Relaxed structures from a DFT study of Si on Al's site at the Sb core of the 30° Shockley partial in AlSb (F-43m)

They can include metastable forms and reference structures, such as a clean host or a free molecule. Learned potentials proposed many of the starting structures, and made any amorphous part.

The defect in the dipole's cell (Al287Sb288Si, charge +1), relaxed in r2SCAN:
576
Lattice="23.3494 -21.4254 1.0394 22.1577 21.4254 -0.9375 0 0 17.4789" pbc="T T T"
Sb 13.613 10.25 -0.4
Al 16.155 11.132 -0.263
Al 31.322 11.119 -0.334
Sb 18.73 6.682 -0.211
Sb 26.317 6.676 -0.18
Al 21.26 7.563 -0.176
Al 28.834 7.56 -0.239
Sb 21.231 10.237 -0.191
Sb 28.803 10.244 -0.244
Al 23.755 11.122 -0.186
Sb 16.184 13.814 -0.234
Al 18.723 14.7 -0.157
Al 26.274 14.692 -0.18
Al 18.801 4.009 -0.139
Al 26.39 3.999 -0.119
Sb 23.759 13.798 -0.147
Sb 18.789 17.376 -0.063
Sb 26.292 17.365 -0.096
Al 24.006 0.437 0.04
Al 16.574 0.451 0.047
Al 21.326 18.285 -0.037
Sb 14.114 -0.503 0.138
Al 14.164 -3.185 0.298
Al 29.272 -3.12 0.253
Sb 31.912 -7.562 0.422
Sb 34.465 -3.91 0.416
Si 11.68 -6.84 0.506
Al 34.445 -6.614 0.524
Sb 11.693 -4.262 0.51
Sb 9.184 -7.62 0.631
Al 6.63 -3.145 0.774
Al 37.025 -3.065 0.91
Sb 6.697 -0.457 0.933
Al 4.246 0.489 1.046
Sb 44.899 -0.46 1.166
Al 42.398 0.449 1.232
Sb 4.61 3.143 1.32
Sb 37.194 -0.404 1.367
Al 7.18 4.005 1.392
Sb 7.24 6.685 1.494
Al 37.578 4.077 1.617
Sb 37.62 6.742 1.658
Al 9.79 7.548 1.702
Sb 12.441 3.068 1.826
Sb 35.072 3.256 1.809
Al 32.584 7.6 1.804
Sb 32.562 10.266 1.838
Al 12.345 11.172 1.761
Sb 14.912 6.681 1.868
Sb 30.091 6.675 1.938
Sb 17.431 10.246 1.935
Sb 10.45 -0.696 1.998
Al 14.97 4.004 1.953
Al 30.158 3.996 2.003
Sb 22.528 6.673 2.016
Al 17.449 7.569 1.96
Al 25.05 7.556 2.006
Sb 25.016 10.23 1.994
Al 19.964 11.131 1.992
Al 27.534 11.112 1.952
Sb 19.98 13.807 2.031
Sb 27.541 13.784 1.974
Al 22.507 14.7 2.049
Sb 32.741 -0.455 2.119
Sb 20.078 3.117 2.069
Sb 27.653 3.105 2.069
Al 22.602 4 2.081
Sb 22.557 17.376 2.142
Al 25.076 18.286 2.118
Sb 25.303 -0.459 2.219
Al 27.815 0.432 2.18
Al 20.244 0.45 2.244
Sb 17.733 -0.445 2.294
Al 12.827 0.444 2.257
Sb 20.4 -18.296 2.396
Al 22.919 -17.389 2.358
Sb 22.991 -14.714 2.442
Al 22.993 -6.687 2.449
Sb 22.93 -4.014 2.376
Al 17.889 -3.114 2.403
Al 25.454 -3.129 2.381
Al 17.974 -13.809 2.506
Al 25.519 -13.823 2.452
Sb 17.98 -11.136 2.535
Sb 25.546 -11.146 2.483
Al 28.079 -10.261 2.53
Al 20.498 -10.248 2.484
Sb 20.47 -7.575 2.467
Sb 28.072 -7.584 2.501
Al 15.433 -6.687 2.527
Sb 15.381 -4.021 2.507
Sb 30.565 -4.013 2.48
Al 33.092 -3.079 2.532
Al 12.92 -10.309 2.649
Al 30.606 -6.69 2.582
Al 35.055 0.716 2.619
Sb 33.167 -11.181 2.69
Sb 12.9 -7.612 2.668
Sb 35.717 -7.556 2.741
Al 10.38 -3.3 2.652
Al 7.89 -6.739 2.86
Sb 7.868 -4.085 2.912
Al 38.266 -6.7 2.98
Al 8.165 0.445 3.005
Sb 38.324 -4.021 3.07
Al 40.885 -3.141 3.17
Sb 3.079 -0.459 3.238
Al 0.584 0.461 3.301
Sb 41.151 -0.471 3.399
Al 38.653 0.401 3.503
Sb 8.506 3.073 3.56
Sb 38.802 3.104 3.752
Al 11.08 3.91 3.944
Sb 11.076 6.614 3.916
Al 36.359 7.621 3.853
Al 33.868 4.174 4.005
Sb 33.827 6.816 3.997
Al 13.611 7.554 4.029
Sb 13.613 10.249 3.971
Al 31.301 11.128 4.044
Al 28.831 7.559 4.129
Sb 28.793 10.233 4.127
Al 16.153 11.138 4.109
Sb 16.175 13.822 4.14
Sb 16.258 3.116 4.179
Sb 31.425 3.104 4.175
Al 18.795 4.005 4.235
Al 26.387 3.994 4.248
Sb 18.726 6.678 4.159
Sb 26.317 6.669 4.188
Al 21.257 7.562 4.194
Sb 21.233 10.238 4.177
Al 23.758 11.126 4.183
Sb 23.776 13.804 4.216
Al 18.715 14.702 4.218
Al 26.298 14.698 4.184
Al 31.521 0.407 4.329
Sb 23.875 3.107 4.275
Sb 18.77 17.378 4.319
Sb 26.335 17.377 4.271
Al 21.304 18.284 4.34
Sb 21.537 -0.453 4.417
Sb 29.02 -0.463 4.411
Al 24.043 0.437 4.396
Al 16.414 0.456 4.448
Sb 24.164 -18.288 4.538
Al 19.145 -17.399 4.598
Al 26.7 -17.384 4.552
Sb 26.78 -14.709 4.641
Al 21.73 -13.822 4.635
Sb 24.256 -7.58 4.644
Al 19.197 -6.687 4.645
Sb 19.149 -4.016 4.586
Sb 26.73 -4.025 4.589
Al 21.663 -3.123 4.551
Al 29.257 -3.125 4.63
Sb 13.883 -0.463 4.568
Sb 19.212 -14.718 4.675
Al 29.321 -13.826 4.708
Sb 21.749 -11.144 4.667
Sb 29.36 -11.143 4.728
Al 16.719 -10.254 4.726
Al 24.274 -10.256 4.664
Sb 16.674 -7.584 4.712
Al 26.787 -6.698 4.671
Al 14.104 -3.128 4.683
Sb 14.204 -11.137 4.817
Al 31.901 -10.253 4.849
Sb 31.916 -7.558 4.791
Sb 34.484 -3.908 4.781
Al 11.599 -6.677 4.881
Al 34.452 -6.613 4.89
Sb 11.595 -3.99 4.907
Sb 9.124 -7.627 5.022
Al 6.694 -3.149 5.152
Sb 6.973 -0.471 5.246
Al 35.116 0.717 5.233
Al 37.066 -3.098 5.259
Al 4.441 0.459 5.376
Sb 44.818 -0.459 5.562
Al 42.319 0.452 5.64
Sb 37.431 -0.471 5.716
Sb 4.639 3.129 5.679
Al 7.196 4.001 5.741
Sb 7.25 6.683 5.85
Al 37.602 4.09 5.952
Sb 37.621 6.756 6.02
Sb 35.116 3.235 6.133
Al 9.796 7.549 6.063
Al 12.345 11.176 6.13
Sb 12.402 3.052 6.22
Sb 14.901 6.667 6.243
Al 32.575 7.621 6.207
Sb 32.562 10.282 6.216
Al 14.949 3.986 6.332
Al 30.147 4.001 6.341
Sb 30.085 6.678 6.307
Al 17.441 7.562 6.329
Sb 17.429 10.24 6.302
Al 27.526 11.106 6.324
Sb 20.084 3.117 6.436
Sb 27.643 3.104 6.439
Al 22.606 3.999 6.45
Sb 22.529 6.671 6.384
Al 25.049 7.552 6.372
Sb 25.01 10.225 6.364
Al 19.964 11.126 6.359
Sb 19.986 13.802 6.394
Sb 27.513 13.777 6.363
Al 22.514 14.698 6.41
Sb 32.961 -0.393 6.472
Sb 22.565 17.375 6.499
Al 25.085 18.289 6.473
Sb 17.764 -0.451 6.595
Sb 25.27 -0.465 6.611
Al 20.265 0.45 6.577
Al 27.771 0.431 6.582
Al 22.906 -17.387 6.733
Sb 20.383 -18.293 6.771
Sb 22.984 -14.711 6.814
Al 25.512 -13.814 6.823
Sb 20.455 -7.572 6.838
Al 22.981 -6.689 6.82
Sb 15.383 -4.032 6.844
Sb 22.923 -4.017 6.752
Sb 30.59 -3.99 6.844
Al 17.884 -3.12 6.76
Al 25.446 -3.133 6.754
Al 12.666 0.437 6.809
Al 17.975 -13.8 6.872
Sb 17.972 -11.128 6.907
Sb 25.545 -11.138 6.853
Al 28.081 -10.253 6.902
Al 20.491 -10.245 6.855
Sb 28.08 -7.573 6.87
Al 15.423 -6.703 6.907
Al 30.617 -6.674 6.949
Al 33.123 -3.044 6.889
Al 12.927 -10.292 7.011
Sb 12.923 -7.629 6.994
Sb 33.169 -11.181 7.057
Sb 35.713 -7.553 7.113
Al 7.858 -6.764 7.229
Al 10.364 -3.271 7.207
Sb 7.86 -4.106 7.317
Al 38.261 -6.695 7.362
Sb 38.306 -4.013 7.468
Sb 3.123 -0.453 7.53
Al 40.864 -3.13 7.553
Al 0.623 0.461 7.616
Al 7.999 0.492 7.56
Sb 10.369 -0.654 7.812
Sb 41.054 -0.452 7.821
Al 38.549 0.482 7.963
Sb 8.463 3.117 7.954
Sb 38.781 3.16 8.135
Al 36.357 7.619 8.228
Al 11.056 3.932 8.326
Al 33.866 4.052 8.347
Sb 11.067 6.629 8.29
Sb 13.614 10.253 8.34
Sb 33.851 6.726 8.353
Al 13.607 7.56 8.399
Al 31.286 11.134 8.408
Sb 16.279 3.118 8.545
Sb 31.39 3.13 8.533
Sb 18.732 6.687 8.528
Al 28.822 7.547 8.5
Sb 21.23 10.238 8.549
Sb 28.786 10.221 8.496
Al 16.157 11.134 8.477
Sb 16.187 13.815 8.505
Al 31.607 0.467 8.615
Sb 23.871 3.104 8.648
Al 18.804 4.016 8.601
Al 26.385 3.992 8.621
Sb 26.308 6.665 8.56
Al 21.261 7.565 8.563
Al 23.754 11.122 8.553
Sb 23.754 13.798 8.593
Al 18.728 14.7 8.583
Al 26.268 14.69 8.559
Sb 26.295 17.365 8.644
Sb 29.098 -0.454 8.745
Sb 18.79 17.377 8.676
Al 21.326 18.285 8.703
Sb 21.49 -0.452 8.799
Al 24.003 0.433 8.779
Al 16.578 0.464 8.787
Sb 24.174 -18.288 8.897
Al 26.71 -17.386 8.907
Al 21.649 -3.122 8.923
Sb 14.122 -0.482 8.876
Al 19.142 -17.389 8.976
Sb 19.207 -14.71 9.047
Sb 26.784 -14.711 9
Al 21.727 -13.818 9.007
Sb 21.748 -11.141 9.036
Al 24.274 -10.253 9.035
Sb 24.256 -7.577 9.011
Al 19.191 -6.685 9.025
Al 26.789 -6.693 9.038
Sb 19.133 -4.011 8.957
Sb 26.74 -4.017 8.955
Al 14.142 -3.16 9.04
Al 29.27 -3.121 8.993
Al 29.327 -13.835 9.07
Sb 29.361 -11.151 9.095
Al 16.704 -10.252 9.101
Sb 16.674 -7.579 9.094
Sb 14.186 -11.133 9.198
Al 31.9 -10.257 9.217
Sb 31.912 -7.561 9.161
Al 11.679 -6.863 9.242
Sb 11.714 -4.234 9.249
Sb 34.465 -3.909 9.155
Al 34.445 -6.613 9.263
Sb 9.135 -7.635 9.38
Al 6.635 -3.145 9.514
Al 37.025 -3.064 9.649
Sb 6.694 -0.454 9.673
Al 4.244 0.49 9.785
Sb 44.899 -0.46 9.906
Al 42.398 0.45 9.971
Sb 37.194 -0.403 10.105
Sb 4.607 3.145 10.059
Al 7.174 4.015 10.132
Sb 7.238 6.693 10.234
Al 37.575 4.087 10.357
Sb 37.613 6.754 10.4
Al 9.79 7.55 10.442
Sb 35.071 3.258 10.547
Al 32.582 7.61 10.541
Al 12.345 11.174 10.5
Sb 12.443 3.079 10.566
Sb 14.913 6.686 10.608
Sb 32.564 10.273 10.566
Sb 10.437 -0.662 10.736
Al 14.971 4.01 10.692
Al 30.158 3.995 10.742
Sb 30.091 6.673 10.676
Al 17.451 7.572 10.7
Al 25.047 7.554 10.745
Sb 17.432 10.249 10.675
Sb 25.011 10.227 10.734
Al 19.966 11.132 10.732
Al 27.527 11.111 10.687
Sb 27.519 13.783 10.725
Sb 20.077 3.116 10.808
Sb 27.652 3.103 10.808
Al 22.601 3.999 10.821
Sb 22.526 6.671 10.756
Sb 19.983 13.808 10.773
Al 22.511 14.699 10.792
Sb 32.741 -0.455 10.858
Al 27.814 0.431 10.92
Sb 22.557 17.375 10.882
Al 25.077 18.284 10.856
Sb 25.302 -0.461 10.959
Sb 17.734 -0.446 11.031
Al 20.243 0.45 10.983
Al 12.823 0.455 10.991
Sb 20.399 -18.295 11.134
Al 22.918 -17.389 11.097
Sb 22.928 -4.015 11.115
Al 17.882 -3.116 11.143
Al 25.452 -3.131 11.12
Sb 22.99 -14.713 11.179
Al 17.968 -13.802 11.247
Al 25.518 -13.823 11.19
Sb 25.545 -11.146 11.22
Al 20.49 -10.246 11.225
Sb 20.459 -7.573 11.209
Sb 28.07 -7.584 11.238
Al 22.984 -6.688 11.19
Sb 15.38 -4.027 11.236
Sb 30.564 -4.013 11.219
Sb 17.971 -11.13 11.275
Al 28.078 -10.262 11.269
Al 15.417 -6.7 11.291
Al 30.604 -6.69 11.32
Al 33.091 -3.079 11.272
Sb 33.167 -11.179 11.429
Al 12.927 -10.289 11.415
Al 10.391 -3.275 11.35
Al 35.055 0.717 11.357
Sb 12.919 -7.624 11.465
Sb 35.718 -7.555 11.48
Al 7.864 -6.753 11.569
Sb 7.882 -4.091 11.643
Al 38.268 -6.699 11.719
Al 8.16 0.463 11.74
Sb 38.325 -4.02 11.809
Al 40.886 -3.141 11.909
Sb 3.079 -0.46 11.978
Al 0.585 0.46 12.041
Sb 41.151 -0.471 12.137
Al 38.654 0.4 12.241
Sb 8.501 3.086 12.3
Sb 38.802 3.104 12.487
Al 36.359 7.62 12.608
Al 11.078 3.912 12.683
Al 33.868 4.173 12.743
Sb 11.076 6.615 12.657
Sb 33.827 6.815 12.732
Sb 13.613 10.25 12.711
Al 13.611 7.555 12.769
Al 16.153 11.139 12.849
Al 31.3 11.127 12.765
Sb 16.258 3.116 12.918
Sb 31.425 3.104 12.914
Sb 18.726 6.678 12.9
Sb 26.317 6.668 12.927
Al 21.257 7.562 12.935
Al 28.83 7.559 12.864
Sb 21.233 10.238 12.919
Sb 28.792 10.233 12.861
Al 23.759 11.126 12.924
Sb 16.175 13.822 12.88
Al 26.299 14.698 12.933
Sb 23.875 3.107 13.014
Al 18.795 4.004 12.974
Al 26.387 3.993 12.987
Sb 23.777 13.804 12.966
Al 18.715 14.701 12.959
Sb 26.337 17.377 13.01
Al 24.043 0.437 13.135
Al 31.521 0.406 13.069
Sb 18.77 17.377 13.059
Al 21.305 18.283 13.079
Sb 21.537 -0.453 13.156
Sb 29.02 -0.463 13.151
Al 16.414 0.455 13.183
Sb 24.164 -18.288 13.277
Al 19.145 -17.399 13.336
Al 26.699 -17.383 13.291
Sb 19.151 -4.017 13.323
Sb 26.73 -4.025 13.328
Al 21.664 -3.124 13.291
Sb 13.883 -0.465 13.3
Sb 19.213 -14.718 13.412
Sb 26.78 -14.708 13.379
Al 21.731 -13.822 13.373
Al 29.32 -13.825 13.449
Sb 21.749 -11.144 13.404
Al 24.275 -10.256 13.402
Sb 24.257 -7.581 13.381
Al 19.199 -6.688 13.399
Al 26.788 -6.698 13.41
Al 14.104 -3.13 13.405
Al 29.257 -3.125 13.37
Sb 29.359 -11.142 13.468
Al 16.718 -10.254 13.474
Sb 16.676 -7.584 13.47
Sb 31.916 -7.558 13.529
Sb 34.484 -3.908 13.52
Sb 14.204 -11.138 13.578
Al 31.9 -10.252 13.588
Al 11.598 -6.677 13.618
Al 34.452 -6.613 13.629
Sb 11.593 -3.99 13.621
Sb 9.123 -7.627 13.736
Al 6.697 -3.149 13.866
Al 37.066 -3.099 13.998
Sb 6.976 -0.472 13.98
Al 35.116 0.715 13.972
Al 4.443 0.458 14.116
Sb 44.819 -0.46 14.302
Al 42.32 0.451 14.379
Sb 4.638 3.129 14.418
Sb 37.432 -0.472 14.454
Al 7.195 4.001 14.483
Sb 7.25 6.682 14.593
Al 37.605 4.078 14.693
Sb 37.629 6.742 14.761
Al 9.796 7.549 14.804
Sb 35.116 3.233 14.871
Al 32.577 7.609 14.944
Sb 32.558 10.272 14.942
Al 12.344 11.175 14.87
Sb 12.399 3.042 14.96
Sb 14.899 6.663 14.982
Sb 30.084 6.679 15.045
Sb 17.428 10.238 15.042
Al 14.946 3.98 15.071
Al 30.147 4 15.08
Sb 22.531 6.673 15.124
Al 17.439 7.559 15.069
Al 25.052 7.554 15.112
Sb 25.015 10.228 15.104
Al 19.963 11.125 15.1
Al 27.533 11.107 15.058
Sb 19.984 13.802 15.136
Sb 27.536 13.778 15.113
Sb 32.962 -0.394 15.211
Sb 20.084 3.117 15.175
Sb 27.643 3.105 15.178
Al 22.607 4 15.189
Al 22.511 14.698 15.153
Sb 22.566 17.375 15.239
Al 25.085 18.29 15.21
Sb 17.764 -0.452 15.332
Al 20.266 0.45 15.316
Al 27.772 0.432 15.322
Sb 25.271 -0.463 15.351
Sb 20.384 -18.295 15.509
Al 22.907 -17.388 15.471
Sb 22.926 -4.017 15.491
Al 17.893 -3.119 15.497
Al 25.448 -3.132 15.494
Al 12.669 0.424 15.542
Sb 22.986 -14.712 15.551
Al 17.98 -13.806 15.613
Al 25.513 -13.815 15.563
Sb 17.981 -11.134 15.646
Sb 25.547 -11.138 15.591
Al 28.082 -10.253 15.642
Al 20.499 -10.248 15.596
Sb 20.469 -7.575 15.579
Sb 28.082 -7.573 15.609
Al 22.991 -6.689 15.561
Sb 15.385 -4.03 15.571
Sb 30.59 -3.991 15.583
Al 33.123 -3.044 15.629
Al 15.433 -6.693 15.669
Al 30.618 -6.673 15.688
Sb 33.168 -11.181 15.797
Al 12.919 -10.311 15.776
Sb 12.893 -7.618 15.791
Sb 35.712 -7.554 15.853
Al 7.882 -6.751 15.934
Al 10.353 -3.296 15.907
Sb 7.847 -4.101 16.049
Al 38.259 -6.695 16.101
Sb 38.305 -4.014 16.208
Al 40.864 -3.132 16.292
Sb 3.125 -0.452 16.27
Al 8.008 0.473 16.297
Al 0.624 0.461 16.356
Sb 10.379 -0.688 16.551
Sb 41.056 -0.455 16.561
Al 38.55 0.475 16.703
Sb 8.468 3.102 16.691
Sb 38.785 3.151 16.874
Sb 11.066 6.624 17.029
Al 36.363 7.598 16.966
Al 11.057 3.926 17.065
Al 33.867 4.047 17.086
Sb 33.852 6.721 17.092
Al 13.606 7.556 17.139
Sb 16.274 3.107 17.285
Sb 31.39 3.13 17.272
Al 31.608 0.466 17.354
Sb 23.875 3.109 17.387
Sb 29.099 -0.453 17.484
Sb 21.492 -0.449 17.538
Sb 24.174 -18.288 17.637
Al 26.71 -17.387 17.647
Al 19.145 -17.395 17.715
Sb 26.784 -14.711 17.74
Al 21.732 -13.821 17.746
Sb 19.137 -4.01 17.696
Sb 26.742 -4.016 17.695
Al 21.654 -3.119 17.662
Sb 19.213 -14.715 17.786
Al 29.327 -13.837 17.812
Sb 29.361 -11.152 17.836
Sb 21.755 -11.144 17.776
Al 16.719 -10.262 17.84
Al 24.28 -10.253 17.774
Sb 16.693 -7.587 17.832
Sb 24.264 -7.577 17.751
Al 19.21 -6.683 17.763
Al 26.795 -6.692 17.778
Sb 14.202 -11.151 17.936
Al 31.9 -10.257 17.957
